At the r2SCAN+rVV10 level, an F atom (bonded to 2 Zn of the surface) of reacted ClF3 (split into ClF2 (on O and Zn) and F (on Zn)) on bare wurtzite ZnO(10-10) (coverage 0.75 per nm²) (remark: other products may be lower) shows a shortest adsorbate–surface F–Zn distance of 1.95 angstrom, a length of the longest bond from fluorine to surface zinc of 2.02 angstrom and a z coordinate relative to the highest non-hydrogen atom of the slab without adsorbate of 1.4 angstrom.